First-principles data

With r²SCAN, we obtain for Cd2Zn2SeTe3 (Fmm2) a formation energy from the elements of -0.60 eV per atom.
Calculations on the Ni-Ag-Ir compound NiAgIr6 (P4/mmm, no. 123) with r²SCAN yield a net magnetic moment μ of 0.53 μ_B/atom.
Calculations on HfPtGe (P-62m) with r²SCAN yield a formation energy from the elements of -0.93 eV per atom.
Calculations on Sr5N2Se2 (C2/m, no. 12) (at 6 GPa) with PET-OMat-S (machine-learned potential) yield an average volume per atom of 24.1 Å^3/atom.
Calculations on WMo3Se8 (P-6m2) with HSE06+D3 yield an average volume per atom of 20.2 Å^3/atom.
With HSE06, we obtain for the Ru-Cu compound RuCu5 (P4/mmm, no. 123) a computed electronic band gap of 0.00 eV.
Calculations on In7GaTe3Se5 (P3m1, no. 156) with PET-MAD-S 1.6+D3(BJ) (machine-learned potential) yield an average volume per atom of 31.0 Å^3/atom.
Calculations on FrK2AgAu2As2 (C2/m) with r²SCAN yield a D_calc of 6.711 g/cm³, an average nearest-neighbor distance of 2.926 angstrom, a cell parameter a of 10.55 angstrom, a lattice parameter b of 6.333 angstrom, a cell length c of 7.818 angstrom and an interaxial angle β in the conventional cell of 115.5 °.